Calculations on gaseous TaO(NH2)2⁺ (singlet, cation of: diamidooxotantalum) with ωB97X-D3(BJ) yield a zero-point energy of 1.504 eV, a lowest harmonic wavenumber of 174 cm-1 and a highest harmonic wavenumber of 3617 cm-1.
Calculations on the gas-phase dissociative electron attachment e⁻ + Nb(NtBu)H3 → NbH3 + NtBu⁻ with CCSD(T)//ωB97X-D3(BJ) (remark: not checked against measurements; some of this molecule's thresholds have a large triples correction; a structure keeps a stray imaginary mode) yield a thermochemical threshold energy at 0 K of 6.01 eV.
With HSE06 hybrid DFT, we obtain for amorphous gallium zinc oxide (Ga:Zn = 1:5 in atomic ratio) with interstitial hydrogen (150-atom cell, configuration 7, Fermi energy at the conduction band edge, ½H2 reference) (remark: a learned potential made the glass; not checked against measurements) a formation energy at the most stable site (charge +1) of -0.97 eV and a formation energy at the most stable site (charge -1, counting only the hydride at -1) of 0.35 eV.
With PBEsol ΔSCF on r2SCAN+rVV10 geometries, we obtain for an O atom (in Cl3MoO; bonded to Mo, and to Ir of the surface) of reacted MoOCl4 (split into Cl3MoO (on Ir) and Cl (on Ir)) on bare Ir(111) slab (0.98 nm⁻² coverage) (remark: not checked against measurements; other products may be lower) a core-level O 1s binding-energy shift (relative to O bonded to Mo in gaseous MoOCl4, after adding the adsorbate-free surface's work function) of -3.09 eV.